DFT results

HSE06 run on BaMgGe (space group Pnma) finished: formation energy = -0.6 eV atom⁻¹
r2SCAN+U run on SnMoF₆ (space group R-3, No. 148) finished: formation energy = -2.6 eV atom⁻¹
PBE run on CsLi₄Cl₅ (space group Cmmm, No. 65) finished: formation energy = -1.9 eV atom⁻¹
r2SCAN run on CsAgTe2 (space group P4/nmm) finished: formation energy = -0.6 eV atom⁻¹
r2SCANh run on K₃Mg₄Se₄Br₃ (space group Cmc2₁, No. 36) finished: formation energy = -1.7 eV atom⁻¹
r2SCAN+rVV10 run on CuZrCl6 (space group C2) finished: formation energy = -1.6 eV atom⁻¹
r2SCAN+U run on Sr3Ni2O6 (space group R-3c) finished: formation energy = -2.2 eV atom⁻¹
HSE06 run on TlCoCl3 (space group R-3c) finished: formation energy = -1.2 eV atom⁻¹
r2SCAN run on Gd₂Tl (space group P6₃/mmc, No. 194) finished: formation energy = -0.4 eV atom⁻¹
r2SCAN run on CoCu₂Ga₆ (space group Immm, No. 71) finished: formation energy = -0.1 eV atom⁻¹
r2SCAN+U run on Ca3WO6 (space group R3) finished: formation energy = -3.0 eV atom⁻¹; vs experiment: Ca3WO6 (P21/c): formation enthalpy = -2930.5 kJ/mol (298 K)
r2SCAN run on TlSbF₆ (space group C2, No. 5) finished: formation energy = -2.4 eV atom⁻¹
PBE run on chalcopyrite ZnGeAs2 (space group I-42d) finished: formation energy = -0.2 eV atom⁻¹; vs experiment: formation enthalpy = -73.2 kJ/mol
r2SCAN run on CsNa₃SiO₄ (space group C2/c, No. 15) finished: formation energy = -2.2 eV atom⁻¹
r2SCAN run on BaP₂O₆ (space group I-42d, No. 122) finished: formation energy = -2.7 eV atom⁻¹
r2SCAN run on BeB₂N₂ (space group P6₃/mmc, No. 194) finished: formation energy = -0.6 eV atom⁻¹
r2SCAN run on CsCl₄ (space group Pm-3m, No. 221) finished: formation energy = -0.8 eV atom⁻¹
r2SCAN run on Ca2CrTiO6 (space group P21/c) finished: formation energy = -3.1 eV atom⁻¹
r2SCAN+U run on Cs5Ni2B3O10 (space group P2) finished: formation energy = -1.9 eV atom⁻¹
HSE06 run on Na₄BaO₃ (space group Imm2, No. 44) finished: formation energy = -1.5 eV atom⁻¹
r2SCAN run on ScNiSi (space group C2/m, No. 12) finished: formation energy = -0.8 eV atom⁻¹
r2SCAN run on BaThF₆ (space group Cm, No. 8) finished: formation energy = -4.4 eV atom⁻¹
r2SCAN+rVV10 run on BaSrI₄ (space group I4₁/amd, No. 141) finished: formation energy = -2.0 eV atom⁻¹
r2SCAN run on Mn₃Ac₂O₉ (space group P-3m1, No. 164) finished: formation energy = -2.6 eV atom⁻¹
r2SCAN+U run on SrCo₃(P₂O₇)₂ (space group P2₁/c, No. 14) finished: formation energy = -2.4 eV atom⁻¹
r2SCAN+U run on CsCrF6 (space group R-3) finished: formation energy = -2.6 eV atom⁻¹
r2SCAN run on UCoBN (space group P4/nmm, No. 129) finished: formation energy = -0.9 eV atom⁻¹
PBE run on CrTiN₂ (space group Imm2, No. 44) finished: formation energy = -1.0 eV atom⁻¹
r2SCAN run on HoAu (space group Cmcm, No. 63) finished: formation energy = -1.0 eV atom⁻¹
r2SCAN run on CdGeO₃ (space group C2/c, No. 15) finished: formation energy = -1.6 eV atom⁻¹
PBE run on Ca₂AsI (space group R-3m, No. 166) finished: formation energy = -1.4 eV atom⁻¹
PBE run on rutile NbO₂ (space group P4₂/mnm, No. 136) finished: formation energy = -2.5 eV atom⁻¹; vs experiment: formation enthalpy = -2.75 eV/atom (rutile type)